Computed values

Q: What does r²SCAN give for ZnCdCs₄Ge₂ (C2/m) (under biaxial strain of +1.5% in the (001) plane)?
A: The longest Ge bond length in the first coordination shell is 2.594 angstrom and the ε_⊥ (normal to the (001) plane) is -1.515 %.

Task: estimate the r²SCAN result for Cu₃K₂RbP₂ (R-3m).
Answer: harmonic average of the effective mass of holes over crystal directions 0.839 m_e, G_H 14.99 GPa, Young's modulus (Voigt–Reuss–Hill average) 38.45 GPa, elastic modulus C11 48.04 GPa and elastic modulus C12 14.20 GPa

Task: estimate the PET-OMat-S (machine-learned potential) result for SnCdPbTe₃ (P3m1) (under biaxial strain of +1.2% in the (0001) plane).
Answer: strain-induced change in total energy 1.401 meV/atom and average in-plane stress (tensile positive) 0.596 GPa

Q: What does r²SCAN give for Ge3Si2C (P3m1)?
A: The a is 3.693 angstrom, the cell length c is 18.49 angstrom, the mass per unit volume is 4.350 g cm⁻³, the avg. NN distance r_NN is 2.189 angstrom, the minimum distance from Si to its nearest neighbors is 1.920 angstrom and the longest Si bond length in the first coordination shell is 2.416 angstrom.

Q: What does optB88-vdW give for BiInSe₂ (Cm) (remark: doubtful: it includes the strain energy of another functional's geometry)?
A: The energy relative to the R3m ordering with 40% unlike pairs is -16.94 meV/atom.

Q: What does r²SCAN give for VSTe (I2₁2₁2₁)?
A: The mass per unit volume is 3.974 g cm⁻³, the avg. NN distance r_NN is 2.333 angstrom, the a is 5.620 angstrom, the lattice constant b is 5.897 angstrom, the cell length c is 10.62 angstrom and the ⟨d⟩ from the V site to its 2 NNs is 2.217 angstrom.

Q: What does r2SCAN+rVV10 give for Ni₄Ir (I4/mmm)?
A: The magnetization M is 0.72 Bohr magnetons per atom.

Q: What does MACE-MPA-0 (machine-learned potential) give for Au₅HfY₄ (P4/mmm)?
A: The G_H is 33.22 GPa, the Young's modulus (Voigt–Reuss–Hill average) is 88.65 GPa, the elastic modulus C11 is 130.3 GPa, the elastic modulus C12 is 71.67 GPa, the elastic modulus C13 is 68.20 GPa and the elastic modulus C33 is 125.9 GPa.

Task: estimate the HSE06 result for CrScNa₂Se₄ (P2/m) (120° magnetic spiral).
Answer: maximum local spin moment 3.118 Bohr magnetons and E − E(FM start) 17.40 meV per Cr atom

Q: What does EAM (force field) give for Pt₅Co₃ (Pmm2)?
A: The bulk elastic modulus is 203 GPa.

Task: estimate the r²SCAN result for HgB₄O₇ (Cmcm) (remark: without LO-TO splitting).
Answer: ω_max(Γ) 1199 cm^-1

Q: What does PBE0 give for AlScAgLiSe₄ (C2)?
A: The computed VBM–CBM gap is 3.84 eV.

Q: What does r²SCAN give for AuCs₂As (Cmcm)?
A: The enthalpy of formation is -0.63 eV atom⁻¹.

Q: What does HSE06 give for Sn₅Pt₂ (R-3m)?
A: The elastic modulus C33 is 132.4 GPa, the elastic modulus C44 is 33.36 GPa, the ν_VRH is 0.333, the aggregate compressional wave velocity V_P is 3.674 km/s, the shear sound speed (polycrystalline) is 1.839 km/s and the Debye temperature from elastic wave velocities is 214.1 K.

Q: What does HSE06 give for TiW₂Si₂C₅ (P3m1)?
A: The computed VBM–CBM gap is 0.00 eV.

Task: estimate the LDA result for GaCoRuZr (F-43m).
Answer: enthalpy of formation -0.53 eV atom⁻¹

Task: estimate the PBEsol result for CoBaO₂ (Cmme) (under biaxial strain of +0.75% in the (010) plane).
Answer: density of states within about 0.4 eV of the Fermi energy 0.812 states/eV per atom, maximum local spin moment 2.014 Bohr magnetons, strain-induced change in total energy 0.846 meV/atom and average in-plane stress (tensile positive) 1.503 GPa

Q: What does r²SCAN give for Ta₃TiC₂Pb₂ (P3m1)?
A: The mass per unit volume is 13.22 g cm⁻³, the avg. NN distance r_NN is 2.394 angstrom, the a is 3.285 angstrom, the cell length c is 13.84 angstrom and the ⟨d⟩ from the Pb site to its 6 NNs is 3.042 angstrom.

Task: estimate the EAM (force field) result for PtAgNi (Imma) (under 4.5 GPa).
Answer: atomic volume 13.9 Å³/atom

Q: What does PBEsol give for Ru₂CuAg₃ (Amm2) (under biaxial strain of +0.75% in the (001) plane)?
A: The computed VBM–CBM gap is 0.00 eV.

Q: What does r²SCAN give for Cu₃PdSr₄ (Pmm2)?
A: The enthalpy of formation is -0.20 eV atom⁻¹.

Q: What does r²SCAN give for V₂CSb (P6₃/mmc) (under biaxial strain of +3% in the (0001) plane)?
A: The computed VBM–CBM gap is 0.00 eV.

Q: What does PET-OMAD-S (machine-learned potential) give for Al₂In₃As₂Sb₃ (R3m)?
A: The enthalpy of formation is -0.11 eV atom⁻¹.

Q: What does HSE06 give for TlCs₂Cl₅ (I4mm) (-1.5% [110] uniaxial strain)?
A: The a is 7.891 angstrom, the cell length c is 9.910 angstrom, the mass per unit volume is 3.486 g cm⁻³, the avg. NN distance r_NN is 2.796 angstrom, the minimum distance from Cl to its nearest neighbors is 2.455 angstrom and the longest Cl bond length in the first coordination shell is 2.568 angstrom.